Simulation summary

1. BaMo2O4(PO4)2 (P2_1/c): DFT-r2SCAN cv at 298 K 0.489 J/(g K)
2. Zn2AuGaTe4 (I-42m): r2SCAN+rVV10 cv at 298 K 0.212 J/(g K)
3. Zr2NiRuBi2 (I-42d): DFT-r2SCAN cv at 298 K 0.188 J/(g K)
4. Ni2FeAsO6 (R3): r2SCAN+U cv at 298 K 0.535 J/(g K)
5. BiCoO(AsO4) (P-1): r2SCAN+U cv at 298 K 0.361 J/(g K)
6. Ba12Cl5F19 (P-62m): DFT-r2SCAN cv at 298 K 0.385 J/(g K)
7. Y4N2Se2S (C2/m): DFT-r2SCAN cv at 298 K 0.343 J/(g K)
8. La6MnSn2S14 (P3): DFT-r2SCAN cv at 298 K 0.338 J/(g K)
9. MgInGaTe4 (I-4): r2SCAN+rVV10 cv at 298 K 0.233 J/(g K)
10. Ca4MgSi2N6 (Fddd): DFT-r2SCAN cv at 298 K 0.723 J/(g K)
11. NaI3O8 (P-4): DFT-r2SCAN cv at 298 K 0.441 J/(g K)
12. Bi2MgHfO6 (R3): DFT-r2SCAN cv at 298 K 0.284 J/(g K)